Simulation summary

| compound | symmetry | system | theory | remark | result | expt. |
|---|---|---|---|---|---|---|
| Nb2S3Se | P3m1 | +1% biaxial strain in the (0001) plane | LDA | - | electronic DOS in a window of about ±0.2 eV centered on the Fermi energy 0.902 states/eV per atom | - |
| MnZnOTe | P3m1 | +2% biaxial strain in the (0001) plane | PBE | - | lattice strain Δd/d0 of the (0001) planes -1.623 % | - |
| 4H-SiC | - | P63mc before relaxation | PET-OMat-S (machine-learned potential) | - | relative energy vs. the P3m1 polymorph 1.67 meV per atom | - |
| LiAg7 | Fm-3m, No. 225 | - | PBE | - | compression modulus 80 GPa | - |
| SiGa | I-4m2, No. 119 | - | WC | - | electronic DOS in a window of about ±0.2 eV centered on the Fermi energy 0.437 states/eV per atom; mean Fermi speed 11.54 10⁵ m/s | - |
| Cu2GaScO4 | P-3m1, No. 164 | - | LDA | doubtful | orientationally averaged effective hole mass (harmonic average) 1.028 m₀ | - |
| CoNiGe2 | Pmc21, No. 26 | +1.5% isotropic strain within the (100) plane | PBE | - | unit-cell parameter a 3.333 Å; b-axis lattice constant 6.039 Å; cell length c 5.392 Å; crystal density 8.043 g/cm^3; average nearest-neighbor distance 2.350 Å; d_min(Co–first shell) 2.340 Å | - |
| Li3As | P6/mmm, No. 191 | - | LDA | - | calculated smallest valence-to-conduction band gap at the same k-point 1.222 eV | - |
| Ru2Si | P63/mmc, No. 194 | P = 3 GPa | LAK | - | electronic DOS in a window of about ±0.2 eV centered on the Fermi energy 0.737 states/eV per atom; spin polarization near the Fermi level -43.76 %; highest spin moment of any atom 1.171 Bohr magnetons | - |
| ordered W0.5Mo0.5N | P3m1, No. 156 | -0.75% isotropic strain within the (11-20) plane | PBE | - | lattice strain Δd/d0 of the (11-20) planes 0.942 % | - |
| PbMgSe2 | R-3m, No. 166 | P = 1 GPa | r2SCAN | - | cell volume per atom 24.5 Å³ per atom | - |
| ordered PtGe0.5Si0.5 | Pmma, No. 51 | -1.5% isotropic strain within the (001) plane | PBE | - | cell volume per atom 15.4 Å³ per atom | - |
| SbI3 | - | nanosheet, ε_biax = -0.8% in plane | r2SCAN | - | ionisation energy 6.33 eV | - |
| NiCuAl2 | P2/m, No. 10 | -0.5% isotropic strain within the (001) plane | PET-OMat-S (machine-learned potential) | - | cell volume per atom 12.9 Å³ per atom | - |
| HfTi3O8 | C2/m | +2.4% biaxial strain in the (001) plane | PBE | - | unit-cell parameter a 9.612 Å; b-axis lattice constant 6.238 Å; cell length c 4.578 Å; crystal density 5.446 g/cm^3; average nearest-neighbor distance 2.000 Å; d_min(Ti–first shell) 1.977 Å | - |
| BiSbSe3 | R3m, No. 160 | - | PET-OMAD-S+D3(BJ) (machine-learned potential) | - | minimum optical phonon frequency ω_min at the Γ point (imaginary modes negative) 52.42 1/cm | - |
| GeCSi10 | Cm, No. 8 | shear strain of +1.12% between the [010] and [001] directions | PET-MAD-S 1.6 (machine-learned potential) | without LO-TO splitting | highest-frequency Γ mode without LO–TO splitting 670 1/cm | - |
| Ru3O4 | Fd-3m, No. 227 | - | PBE | doubtful | ΔEf -0.42 eV atom⁻¹ | - |
| tetragonal MgH2 | - | - | PET-MAD-S 1.6 (machine-learned potential) | - | compression modulus 51 GPa | bulk modulus = 45 GPa (TiO2 type) |
| AgAl | Pm, No. 6 | -1.5% isotropic strain within the (001) plane | LDA | - | electronic DOS in a window of about ±0.2 eV centered on the Fermi energy 0.277 states/eV per atom | - |
| rock-salt RbI | Fm-3m | at 4.5 GPa | r2SCAN | - | electron effective mass 0.47 m₀ | RbI (Fm-3m) at ambient pressure: electron mass = 0.72 m_e (polaron mass, cyclotron resonance) |
| CuInGeS4 | I-4, No. 82 | +1.2% isotropic strain within the (001) plane | GLLB-SC | - | calculated energy band gap 2.49 eV | - |
| Fe8Co7Ni | P4/mmm, No. 123 | +2% (001) biaxial strain, out-of-plane dimension fixed | MACE-MPA-0 (machine-learned potential) | - | E(ε) − E(0) 12.90 meV per atom; average of the two in-plane principal stresses (tension taken as positive) 8.515 GPa | - |
| Ba2ZrPbO6 | P4/mmm, No. 123 | cell parameters taken from Ba2ZrTiO6 | revTPSS | - | calculated energy band gap 1.06 eV | - |